Computed values

With PET-OMat-S (machine-learned potential), we obtain for monoclinic Mn2Au4Cu3 [C2/m] a softest optical mode frequency at q = 0 (negative if unstable) of 53.42 cm-1. Calculations on monoclinic Zr2SOH2Br2 [Pm] with rev-vdW-DF2 yield a softest optical mode frequency at q = 0 (negative if unstable) of 111.5 cm-1, an absorption edge at α = 10 μm⁻¹ of 2.635 eV, a reflectance R at λ = 589 nm of 25.34 %, an index of refraction n for 589 nm light of 3.027, an imaginary part of the refractive index at 589 nm of 0.000 and an index of refraction n for 193 nm light of 1.765. Calculations on tetragonal WTiO4 [I4_1md] with PET-MAD-S 1.6 (machine-learned potential) yield a softest optical mode frequency at q = 0 (negative if unstable) of 122.6 cm-1. Calculations on NiAu2In2 [P-3m1] with PET-OMat-S (machine-learned potential) yield a softest optical mode frequency at q = 0 (negative if unstable) of 43.72 cm-1. Calculations on orthorhombic Ni8FeCo [Cmmm] with MACE-MPA-0 (machine-learned potential) yield a softest optical mode frequency at q = 0 (negative if unstable) of 125.7 cm-1. Calculations on Ca4AgTiN2 [Amm2] with MACE-MPA-0 (machine-learned potential) yield a softest optical mode frequency at q = 0 (negative if unstable) of -33.63 cm-1. With PET-OMat-S (machine-learned potential), we obtain for tetragonal MgScBi [P4/nmm] a softest optical mode frequency at q = 0 (negative if unstable) of 59.09 cm-1. Calculations on rhombohedral RuCo4NiTi2 [R-3m] with PET-OMat-S (machine-learned potential) yield a softest optical mode frequency at q = 0 (negative if unstable) of 95.19 cm-1.